Computed values

Q: What does r²SCAN give for TiAl (P4/mmm) (L1₀ lattice, pulled along [100], remaining stresses relaxed)?
A: The tensile modulus at low strain is 132 GPa.